{"formula": "monoclinic Hf3TiSe8", "sg": "P2/m", "case": "freestanding sheet, 2-layer slab", "xc": "HSEsol", "remark": "doubtful: this k-mesh is coarse for a metal", "electron affinity χ [eV]": 5.16}
{"formula": "monoclinic Ca3Mg7Zn4", "sg": "C2/m", "case": "indium incorporated on the magnesium sublattice (InMg) (3-fold site), 1 out of 21", "xc": "DFT (PBEsol)", "electronic density of states near the Fermi level (within about 0.4 eV) [states/eV per atom]": 0.549}
{"formula": "monoclinic Co2Au10In3Sn", "sg": "Cm", "xc": "DFT (PBEsol)", "net spin moment [Bohr magnetons per atom]": 0.16}
{"formula": "trigonal Ga5Al3N7P", "sg": "P3m1", "case": "germanium incorporated on the gallium sublattice (GeGa) (site 3 of 5), 1 out of 15", "xc": "PET-OMAD-S (machine-learned potential)", "substitution energy E_sub [eV]": 1.48}
{"formula": "WAl12", "sg": "Im-3", "case": "Pb substituting for Al, 1 in 24", "xc": "DFT (PBEsol)", "remark": "doubtful", "substitution energy E_sub [eV]": 1.20}
{"formula": "monoclinic TaCo2Te3", "sg": "P21/m", "xc": "SOGGA", "remark": "doubtful: it includes the strain energy of another functional's geometry", "formation energy per atom [eV per atom]": -0.24}
{"formula": "1T-NbTe2", "sg": "P-3m1", "xc": "DFT (LDA)", "electronic density of states near the Fermi level (within about 0.4 eV) [states/eV per atom]": 0.607}
{"formula": "IrCoAl2", "sg": "P4/mmm", "case": "(110) surface, 6.2 Å film", "xc": "DFT (r2SCAN)", "net spin moment [Bohr magnetons per atom]": 0.21}
{"formula": "orthorhombic Hf3TiAu4", "sg": "Fmm2", "xc": "DFT (r2SCAN)", "remark": "doubtful: two programs disagree under PBEsol", "electronic density of states near the Fermi level (within about 0.4 eV) [states/eV per atom]": 0.583, "largest on-site spin moment [μB]": 1.342, "ΔE_mix vs. Pmma TiAu and Pmma HfAu [meV atom⁻¹]": -44.72}
{"formula": "SrMg2CrN4", "sg": "Pmn21", "case": "O substituting for N (site 1 of 3), 1 in 16", "xc": "DFT (r2SCAN)", "calculated energy separation between the highest filled and lowest empty states [eV]": 0.456}
{"formula": "hexagonal Pd2Bi(10-10)", "sg": "P-62m", "case": "film thickness 20.0 Å", "xc": "HSEsol", "WF [eV]": 4.51}
{"formula": "triclinic TiCrCo10", "sg": "P1", "xc": "DFT (r2SCAN)", "remark": "doubtful", "electronic density of states near the Fermi level (within about 0.4 eV) [states/eV per atom]": 1.027, "DOS spin polarization near EF [%]": -41.14, "largest on-site spin moment [μB]": 1.683}
{"formula": "tetragonal ZnIn2SiN4", "sg": "I-42m", "xc": "DFT (r2SCAN)", "calculated bandgap [eV]": 1.31}
{"formula": "hexagonal Ti3AuN2", "sg": "P63/mmc", "xc": "BEEF-vdW", "electronic density of states near the Fermi level (within about 0.4 eV) [states/eV per atom]": 0.603}
{"formula": "Mg2YSnN", "sg": "P4/mmm", "case": "neutral N vacancy, 30-atom cell, from the pure elements", "xc": "DFT (PBEsol)", "ΔEf [eV]": 2.59}
{"formula": "trigonal RuGa2Al6", "sg": "P31m", "xc": "AM05", "electronic density of states near the Fermi level (within about 0.4 eV) [states/eV per atom]": 0.292}
{"formula": "alpha-Sn", "sg": "Fd-3m", "xc": "r2SCAN-L", "electronic density of states near the Fermi level (within about 0.4 eV) [states/eV per atom]": 0.067}
{"formula": "hexagonal Zr3Ru2NiGa3", "sg": "P-62m", "xc": "DFT (r2SCAN)", "unit-cell edge length a [Å]": 7.154, "cell parameter along the c axis [Å]": 3.333, "mass per unit volume [g/cm^3]": 8.358, "average nearest-neighbour interatomic distance [Å]": 2.618, "smallest interatomic separation [Å]": 2.475}
{"formula": "ZnTiN2", "sg": "Pna21", "case": "(010) surface, 13.0 Å film", "xc": "DFT (r2SCAN)", "γ_surf [J/m^2]": 1.80}
{"formula": "monoclinic Co3Ga2Sn2", "sg": "C2/m", "xc": "HISS", "calculated bandgap [eV]": 0.00}
{"formula": "CeGa2", "sg": "P6/mmm", "case": "(11-20) surface, 4.2 Å film", "xc": "hybrid DFT (HSE06)", "electronic density of states near the Fermi level (within about 0.2 eV) [states/eV per atom]": 0.660, "DOS spin polarization near EF [%]": 12.41, "largest on-site spin moment [μB]": 1.137}
{"formula": "HfPd2Au6", "sg": "C2/m", "xc": "r2SCAN+SOC", "remark": "doubtful: it includes the strain energy of another functional's geometry", "formation energy per atom [eV per atom]": -0.35}
{"formula": "monoclinic Ba2SiS4", "sg": "P21/m", "xc": "DFT (r2SCAN)", "unit-cell edge length a [Å]": 6.676, "lattice parameter b [Å]": 6.777, "cell parameter along the c axis [Å]": 8.933}
{"formula": "trigonal LaRh2O6", "sg": "P-31m", "xc": "DFT (PBEsol)", "net spin moment [Bohr magnetons per atom]": 0.29}